Calculated properties

the (110) ScZrRu₂ surface in Fm-3m (9.0 Å film) was studied in r2SCAN-L (remark: doubtful: it includes the strain energy of another functional's geometry), where its surface energy γ equals 2.2 J/m². the (100) Ag₈As surface in I4/mmm (17.3 Å film) was studied in MACE-MPA-0 (machine-learned potential), where its surface energy γ equals 0.8 J/m².